One CO molecule in amorphous GeSe2 was studied in r²SCAN+rVV10 (remark: not checked against measurements; a learned potential made the glass; in some cells counted from a lower form of the glass), where its E_sol (most stable site, vs. free gas, < 0 if bound, median of 5 cells) equals -0.27 eV and its energy of solution from the free gas into the most stable site, zero-point energy included (negative if bound, median of 5 simulation cells) equals -0.25 eV.